Computed values

cubic diamond (carbon), substitutional Be, total spin moment of 2 μB in the 0 charge state and 1 μB in the -1 charge state | HISS (remark: the spin is unsure; this method missed its lab check) | transition level above valence band (0/-1) 1.25 eV | transition level below conduction band (0/-1) 4.77 eV
bixbyite scandia, F-for-O substitution next to an O-site vacancy, lowest formation energy configuration for each q | HSE06 (remark: its two charges lie on unlike sites or axes; not checked against measurements) | transition level above valence band (0/-1) 5.45 eV | pressure coefficient of the transition level's height above the valence band (0/-1) 21 meV/GPa | pressure coefficient of the transition level's depth below the conduction band (0/-1) -13 meV/GPa
2H-tungsten diselenide, vanadium-for-W substitution | HSE06 (remark: not converged with the cell's size; less sure for a partly filled d or f shell; this method missed its lab check) | transition level above valence band (0/-1) 0.30 eV | transition level below conduction band (0/-1) 1.22 eV
beta-silicon carbide, Sr-for-C substitution | HSE06 (remark: a charge may not be stable) | transition level above valence band (+4/+3) 0.84 eV | transition level below conduction band (+4/+3) 1.39 eV
diamond cubic silicon, substitutional Au next to substitutional C, total spin moment of 1 μB in the 0 charge state and 2 μB in the -1 charge state | HSE06 (remark: the spin is unsure) | transition level above valence band (0/-1) 0.61 eV | transition level below conduction band (0/-1) 0.53 eV
hexagonal indium(III) nitride, interstitial Si atom | HSE06 + a hydrogenic model with r2SCAN's band mass (remark: an unsure finite-size correction; a lower state may be missing; this method missed its lab check) | transition level above valence band (+1/0) 0.68 eV | transition level below conduction band (+1/0) 0.00 eV
additional gallium atom in the amorphous Al2O3 matrix, mean of per-cell minimum-energy sites | HSE06 on r2SCAN geometries (remark: not checked against measurements; a learned potential made the glass) | transition level above valence band (+3/+1) 2.70 eV
anatase TiO2 (space group I41/amd), interstitial Zn | HSE06 + a hydrogenic model with r2SCAN's band mass (remark: a lower state may be missing; the host's gap is unsure; this method missed its lab check) | transition level above valence band (+2/+1) 3.67 eV | transition level below conduction band (+2/+1) 0.02 eV | transition level above valence band (+1/0) 3.68 eV | transition level below conduction band (+1/0) 0.00 eV
Mo adsorbed on free-standing single-layer 2H-WS2 | HSE06 (remark: the same atoms are lower as another defect; such values missed their lab check) | transition level above valence band (+1/0) 1.44 eV | transition level below conduction band (+1/0) 0.92 eV | transition level relative to the vacuum level (+1/0) -4.67 eV
monoclinic hafnia, Sr-for-Hf substitution next to an interstitial H atom, total spin moment of 1 μB in the 0 charge state and 0 μB in the -1 charge state | r²SCAN (remark: one charge is never the lowest (negative U); this method missed its lab check) | transition level above valence band (0/-1) 0.28 eV | transition level below conduction band (0/-1) 4.30 eV
β-silicon nitride, Ag-for-Si substitution, lowest formation energy configuration for each q | r²SCAN (remark: not checked against measurements) | transition level above valence band (-2/-3) 2.70 eV | pressure coefficient of the transition level's height above the valence band (-2/-3) 11 meV/GPa | pressure coefficient of the transition level's depth below the conduction band (-2/-3) 4 meV/GPa
alpha-GeTe (space group R3m), Ta on Ge's site | r2SCAN+rVV10 with HSE06 band edges (remark: spin-orbit coupling matters here, and is left out; less sure for a partly filled d or f shell; a charge may not be stable; this method missed its lab check) | transition level above valence band (+3/+2) 0.18 eV | transition level below conduction band (+3/+2) 0.54 eV | transition level above valence band (+2/+1) 0.20 eV | transition level below conduction band (+2/+1) 0.52 eV
wurtzite AlN (space group P63mc), Si on Al's site, net spin 1 μB at charge 0 and 0 μB at charge -1 | HSE06 (remark: one charge is never the lowest (negative U)) | transition level above valence band (0/-1) 5.38 eV | transition level below conduction band (0/-1) 0.22 eV
ordered Sc0.125Al0.875N (space group Cm, No. 8), Ni-for-Al substitution, alloy with ordered site occupancy, 2a crystallographic site with 4 adjacent nitrogen atoms, 1.91 Å away on average | HSE06 (remark: less sure for a partly filled d or f shell; the host's gap may be too narrow; this method missed its lab check) | transition level above valence band (+1/0) 0.32 eV | transition level below conduction band (+1/0) 5.05 eV | transition level above valence band (0/-1) 2.05 eV | transition level below conduction band (0/-1) 3.33 eV | transition level above valence band (-1/-2) 4.49 eV | transition level below conduction band (-1/-2) 0.89 eV
palladium adatom on free-standing single-layer 1T-HfS2 | HSE06 (remark: such values missed their lab check) | transition level above valence band (+1/0) 0.24 eV | transition level below conduction band (+1/0) 1.94 eV | transition level relative to the vacuum level (+1/0) -6.81 eV
zincblende Si0.5Ge0.5 (space group F-43m, No. 216), Ga-for-Si substitution next to a Si-site vacancy, atomically ordered alloy, net magnetization 0 μB/cell (q = +1), 1 μB/cell (q = 0) | HSE06 (remark: the same atoms are lower as another defect) | transition level above valence band (+1/0) 0.10 eV | transition level below conduction band (+1/0) 0.99 eV
tantalum(V) nitride (space group Cmcm, No. 63), interstitial As atom | DD-RSH-CAM (remark: a lower state may be missing; a charge may not be stable; this method missed its lab check) | transition level above valence band (+1/-1) 2.20 eV | transition level below conduction band (+1/-1) 0.10 eV
OH on S's site in free-standing monolayer 1T-SnS2 | HSE06 (remark: depends on the cell's size; such values missed their lab check) | transition level above valence band (0/-1) 2.56 eV | transition level below conduction band (0/-1) -0.03 eV | transition level relative to the vacuum level (0/-1) -4.89 eV
cubic yttria (space group Ia-3, No. 206), interstitial Pd atom | HSE06 (remark: a lower state may be missing; less sure for a partly filled d or f shell; the host's gap may be too narrow; this method missed its lab check) | transition level above valence band (+4/+3) 0.75 eV | transition level below conduction band (+4/+3) 4.91 eV | transition level above valence band (+3/+2) 1.08 eV | transition level below conduction band (+3/+2) 4.58 eV | transition level above valence band (+2/+1) 2.03 eV | transition level below conduction band (+2/+1) 3.62 eV
substitutional point defect S_N in an unsupported h-BN monolayer | HSE06 (remark: such values missed their lab check) | transition level above valence band (+1/0) 3.27 eV | transition level relative to the vacuum level (+1/0) -3.29 eV | transition level above valence band (0/-1) 4.79 eV | transition level relative to the vacuum level (0/-1) -1.78 eV
diamond-cubic germanium (space group Fd-3m, No. 227), interstitial Mo atom | DD-RSH-CAM (remark: an unsure finite-size correction; a lower state may be missing; spin-orbit coupling matters here, and is left out; less sure for a partly filled d or f shell; this method missed its lab check) | transition level above valence band (+1/0) 0.32 eV | transition level below conduction band (+1/0) 0.40 eV
substitutional Zn on the Sn site in freestanding 1T-SnSe2 monolayer | rev-vdW-DF2 (remark: depends on the cell's size; the same atoms are lower as another defect; such values missed their lab check) | transition level above valence band (+1/0) 0.54 eV | transition level below conduction band (+1/0) 0.17 eV | transition level relative to the vacuum level (+1/0) -5.63 eV
interstitial O atom located within the sheet of suspended monolayer BiOCl | r2SCAN+rVV10 (remark: the same atoms are lower as another defect; such values missed their lab check) | transition level above valence band (+2/0) 0.19 eV | transition level below conduction band (+2/0) 3.01 eV | transition level relative to the vacuum level (+2/0) -7.53 eV
an adatom of Sb on free-standing monolayer GaS | dielectric-dependent range-separated hybrid r2SCAN (remark: the defect holds the carrier little better than the perfect sheet does; such values missed their lab check) | transition level above valence band (+2/+1) -0.10 eV | transition level below conduction band (+2/+1) 4.39 eV | transition level relative to the vacuum level (+2/+1) -7.44 eV
α-gallium(III) oxide (space group R-3c, No. 167), Pt-for-Ga substitution | HSE06 (remark: spin-orbit coupling matters here, and is left out; less sure for a partly filled d or f shell; a lower state may be missing; the host's gap may be too narrow) | transition level above valence band (+2/+1) 0.44 eV | transition level below conduction band (+2/+1) 4.19 eV | transition level above valence band (+1/0) 3.85 eV | transition level below conduction band (+1/0) 0.79 eV | transition level above valence band (0/-1) 4.52 eV | transition level below conduction band (0/-1) 0.12 eV
α-quartz SiO2 (space group P3221), interstitial Pt, net spin 0 μB at charge +2 and 1 μB at charge +1 | HISS (remark: this method missed its lab check) | transition level above valence band (+2/+1) 2.61 eV | transition level below conduction band (+2/+1) 6.36 eV
ordered In0.75Al0.25As (space group P-43m, No. 215), Na-for-Al substitution, alloy with an ordered atomic arrangement | HSE06 (remark: spin-orbit coupling matters here, and is left out; may be too deep; not converged with the cell's size; a charge may not be stable) | transition level above valence band (0/-1) 0.36 eV | transition level below conduction band (0/-1) 0.68 eV | transition level above valence band (-1/-2) 0.51 eV | transition level below conduction band (-1/-2) 0.53 eV
ZrO2 (space group P42/nmc), Cl on O's site | r2SCAN with HSE06 band edges (remark: the host's gap may be too narrow; the carriers probably lie mostly on the host's atoms; this method missed its lab check) | transition level above valence band (+1/-1) 5.14 eV | transition level below conduction band (+1/-1) 0.57 eV
GeAsSe (space group Pnna), interstitial B | HSE06 (remark: a lower state may be missing; the guest may have taken a host atom's site; this method missed its lab check) | transition level above valence band (+1/-1) 1.57 eV | transition level below conduction band (+1/-1) 0.74 eV
substitutional nitrogen impurity (N_O) in low-density (5.53 g cm⁻³) amorphous InGaZnO4, fourfold O site in the pristine host, with Ga at 1.90 Å and In at 2.25, 2.25 and 2.32 Å | HSE06 (remark: a learned potential made the glass; not checked against measurements, and a related check on crystals missed; one site in one model) | transition level above valence band (+1/-1) 1.76 eV
an adatom of O on free-standing monolayer WSi2N4 | dielectric-dependent range-separated hybrid r2SCAN (remark: such values missed their lab check) | transition level above valence band (+1/0) -0.05 eV | transition level below conduction band (+1/0) 3.31 eV | transition level relative to the vacuum level (+1/0) -5.84 eV | transition level above valence band (0/-1) 0.91 eV | transition level below conduction band (0/-1) 2.35 eV | transition level relative to the vacuum level (0/-1) -4.88 eV
substitutional F on the S site in freestanding 2H-MoS2 monolayer | dielectric-dependent range-separated hybrid r2SCAN (remark: such values missed their lab check) | transition level above valence band (+1/0) 1.45 eV | transition level below conduction band (+1/0) 1.31 eV | transition level relative to the vacuum level (+1/0) -5.21 eV | transition level above valence band (0/-1) 2.56 eV | transition level below conduction band (0/-1) 0.19 eV | transition level relative to the vacuum level (0/-1) -4.10 eV